Computed values

compound; symmetry; functional; remark; excess enthalpy over a mechanical mixture of Cmc21 Cu2SiSe3 and Cmc21 Ag2SiSe3 [meV/atom]
CuAgSiSe3; P2_1, monoclinic; LDA; doubtful: it includes the strain energy of another functional's geometry; 1.264